Simulation summary

Hg3ZnTe4 (P-4m2), -1.2% biaxial strain in the (001) plane by HSE -> calculated electronic band gap 0.23 eV